DFT results

HSE06 gives Hf2PtSe10Zr2 in P3m1, trigonal (uniaxial strain ε = -0.75% along [11-20]) a calculated band gap of 0.6 eV.